CuZn2F8 (space group P-1, No. 2) by r2SCAN+rVV10 -> effective mass of electrons at an angle of 13° to the crystallographic b axis 21 m_e